Calculated properties

We ran DFT (r2SCAN) on MgIr2Sn (P4/mmm) and found that its C11 is 301 GPa, its C12 is 115 GPa, its C13 is 170 GPa, its C33 is 218 GPa, its C44 is 101 GPa and its C66 is 117 GPa.